Computed values

At the r2SCAN+SOC level, chalcopyrite AgInTe<sub>2</sub> (-0.8% (100) biaxial strain) shows a calculated smallest direct gap of 0.367 eV. In the lab, unstrained AgInTe2 (I-42d) shows a smallest direct gap of 1.12 eV (300 K, absorption).
At the HISS level, Cr<sub>2</sub>Rh in Fd-3m, no. 227 shows a Poisson's ratio (Hill average) of 0.284, a longitudinal speed of sound in a polycrystal of 7.229 km/s, a transverse speed of sound in a polycrystal of 3.967 km/s and an elastic Debye temperature of 578.5 K.
According to HSEsol+SOC, BaMgAl<sub>2</sub>Si in Imm2, no. 44 has a density of states within about 0.2 eV of the Fermi level of 0.207 states/eV per atom.
According to SCAN, CuCd2GaSe4 in I-4 has a calculated band gap of 0.4 eV.
At the PET-OMAD-S (machine-learned potential) level, orthorhombic indium gallium aluminum arsenide (InGaAl3As5) in Imm2 (remark: without LO-TO splitting) shows a highest zone-center phonon frequency of 374 cm⁻¹.
At the rev-vdW-DF2 level, Au3InSb2 in I4/mmm shows a formation energy of -0.1 eV per atom.
At the rVV10 level, triclinic Al4TeSeS2Br4 in P1 shows a formation energy of -1.1 eV per atom.
According to rVV10, Bi<sub>2</sub>STeCl<sub>2</sub> in P3m1, no. 156 (+2% axial strain along [0001] at fixed cross-section) has an energy relative to the unstrained cell of 1.013 meV/atom and a uniaxial stress, positive in tension of 0.502 GPa.